formula & system & functional & remark & result \\
\hline
In-doped (10$\bar{1}$2)[1$\bar{2}$10] symmetric tilt GB in hcp Ru & one Ru atom replaced by solute per 0.69 nm² of GB, 1.9 Å from the boundary plane & r2SCAN & this method missed its lab check & solute segregation energy, referenced to a substitutional site in bulk Ru (negative values favour segregation) -0.14 eV \\
excess Pt atom in non-crystalline W$_2$N & atom relaxed after insertion at the largest voids, unweighted mean over sites & r2SCAN & this method missed its lab check; a learned potential made the glass; some hops end in hardly any well; single hops understate the barrier to diffusion & smallest single-jump activation barrier 2.32 eV; E$_{sol}$(TS) of the lowest-barrier hop, ref. bulk Pt 2.39 eV \\
4H-SiC (0001) surface with the remaining sites H-covered & reaction SiHCl3(g) → SiCl3* + H* (dissociative adsorption) at two neighbouring top atoms (bare Si and bare Si), 0.98 nm² slab cell & r²SCAN+rVV10 & its electronic state is in doubt & d(Si–Si) at the TS (bond formed) 3.58 Å; transition-state interatomic distance of the H–Si bond made in the reaction 2.01 Å; transition-state interatomic distance of the Si–H bond broken in the reaction 1.56 Å; lower bound on the imaginary mode frequency at the first-order saddle point 383 1/cm \\
bare (100) face of TiN & reaction [C2H6N]* + Ru(chd)(CO)3 → [C2H6N]Ru(chd)(CO)2* + CO (Ru(chd)(CO)3 = tricarbonyl(1,3-cyclohexadiene)ruthenium) at a full inhibitor layer of bis(dimethylamino)dimethylsilane (bound by SiMe2(NMe2)2 → SiC4H12N* + C2H6N*; 1.1 per nm²), 1.78 nm² surface unit cell, gas-phase pressure of 10 Pa & transition-state theory on rev-vdW-DF2//r²SCAN+rVV10 & not checked against measurements; a spectator ligand has slipped on or left its metal; from a constrained structure, not a true saddle; its electronic state is in doubt; the true top may be higher; with estimated vibrations & base-10 logarithm of the per-site net rate in s⁻¹ at 150 °C, assuming no competing reactions -22.6; base-10 logarithm of the per-site net rate in s⁻¹ at 250 °C, assuming no competing reactions -18.8; base-10 logarithm of the per-site net rate in s⁻¹ at 350 °C, assuming no competing reactions -16.2 \\
($\bar{1}$01) facet of monoclinic ZrO$_2$ (space group P21/c) & bare, lowest termination found & r²SCAN+rVV10 & not checked against measurements & surface energy 1.65 J/m² \\
HfF$_4$(100) + 1 HfF$_4$ unit & reaction Hf* + TMEDA(g) → Hf(TMEDA)* (TMEDA = tetramethylethylenediamine) at the added Hf atom (originally bonded to 6 F), lateral cell area of 1.52 nm² & ωB97M-V//r²SCAN+rVV10 & not checked against measurements & ligand uptake energy (negative = exothermic) -3.04 eV \\
transition state of the gas-phase ligand exchange Pt(MeCp)(CH3)3 + Zn(C2H5)2 → Pt(C2H5)(MeCp)(CH3)2 + Zn(C2H5)(CH3) & on the singlet potential energy surface & ωB97X-D3(BJ) & - & r_Zn–C (forming bond) 2.61 Å; Mayer bond order (MBO) of the Zn–C bond being formed 0.16 \\
gas-phase reaction Ti(OiPr)4 + NH3 → Ti(NH2)(OiPr)3 + iPrOH & - & PBE0-D3(BJ) & not checked against measurements; the saddle lies below the separated products; the barrier from the reactants' complex may be much higher & enthalpy of activation at 298 K (one step, relative to separated reactants) 52.1 kJ/mol; Eyring activation entropy of one step at 298 K and 1 bar, with separated reactants as reference -157 J/(mol K) \\
amorphous In2O3 & O atom (bonded to 3 In; 2.47 Å from the defect) at interstitial H (charge -1; as H on metal; nearest metals In at 2.0 Å, In at 2.0 Å, In at 2.6 Å, In at 2.8 Å and In at 3.4 Å) & LAK on r²SCAN geometries & such values missed their lab check; a learned potential made the glass; usually not the lowest form at this charge & ¹⁷O quadrupole coupling constant (C_Q) 3.37 MHz \\
bare β-Ga2O3(010) & ligand transfer O* + COCl2 → O-COCl* + Cl*, which hands Cl to a top Ga atom (originally bonded to 3 O), 1.37 nm² cell & transition-state theory on r²SCAN+rVV10 & not checked against measurements; the surface is metastable, as it has a lower form & log10 of the surface reaction rate constant in s⁻¹ at 150 °C, from the adsorbed state 9.2; log10 of the surface reaction rate constant in s⁻¹ at 250 °C, from the adsorbed state 9.7; log10 of the surface reaction rate constant in s⁻¹ at 350 °C, from the adsorbed state 10.1 \\
a-In–Ga–Zn–O with cation ratio In:Ga:Zn = 10:1:1 & In atom (bonded to 6 O; to 5 O without the defect; 2.97 Å from the defect) at interstitial H (charge -1; as a hydroxyl; nearest metals Ga at 2.4 Å, In at 2.8 Å, In at 3.0 Å, In at 3.1 Å and In at 3.1 Å) & r2SCAN & such values missed their lab check, which had only other elements; a learned potential made the glass; metals trap two of the electrons, and in HSE06 such forms are almost never as stable as charge +1; includes a lasting rearrangement of the glass & ¹¹⁵In C_Q 171 MHz; EFG asymmetry parameter η 0.68 \\
an isolated pair of neutral K and Cu atoms & lowest electronic state found, relative to the separate atoms & scalar-relativistic r²SCAN & not checked against measurements & interatomic potential at 1.1 Å 45.53 eV; interatomic potential at 1.2 Å 28.90 eV; interatomic potential at 1.3 Å 18.16 eV; interatomic potential at 1.4 Å 11.31 eV; interatomic potential at 1.5 Å 6.964 eV; interatomic potential at 1.6 Å 4.193 eV \\
the gas-phase ion-pair formation e⁻ + CHFBr → CHBr⁺ + F⁻ + e⁻ & - & ωB97M-V//ωB97X-D3(BJ) & not checked against measurements & 0 K thermochemical threshold energy 10.47 eV \\
gas-phase reaction MnCp(CO)3 → MnCp(CO)2 + CO & - & a collision-limit estimate on ωB97M-V//PBE0-D3(BJ) & not checked against measurements; unsure, as CCSD(T) disagrees; a ground state's spin is unsure & log₁₀ of the upper-bound high-pressure-limit rate coefficient in s⁻¹ at 200 °C -0.9; log₁₀ of the upper-bound high-pressure-limit rate coefficient in s⁻¹ at 300 °C 2.5; log₁₀ of the upper-bound high-pressure-limit rate coefficient in s⁻¹ at 400 °C 4.9 \\
bare RuAl(110) & surface Ru atom (bonded to 6 Al and 4 Ru, and to Cl of the adsorbate; 0.1 Å above the adsorbate-free surface's top heavy atom; one of 2 alike) beside intact adsorbed SiH2Cl2, coverage 1.00 per nm² & r²SCAN ΔSCF on r²SCAN+rVV10 geometries & its lab check passed, but had no case like this; its calibration, in a metal, may not carry over; at best metastable, as a reacted form is lower & Ru 3d5/2 core-level binding energy relative to E$_F$ (calibrated against one experimental peak) 278.67 eV \\
amorphous InGaZnO4 of low density (4.75 g/cm³) & In atom (neighbours O at 2.01, 2.05, 2.09 and 2.10 Å; nearest metal In at 3.22 Å; 2.15 Å from the defect) at an O vacancy (charge +2; the missing O was bonded to 2 In and 1 Ga; nearest metals In at 2.1 Å, In at 2.3 Å, Ga at 2.7 Å, Ga at 3.3 Å and Ga at 3.9 Å) & HSE06 ΔSCF on r²SCAN geometries & not checked against measurements; a learned potential made the glass; without the cell's charged background, about 0.2 eV higher per unit of positive charge & ΔE$_B$(In 3d) with respect to the pristine-film In average 0.35 eV \\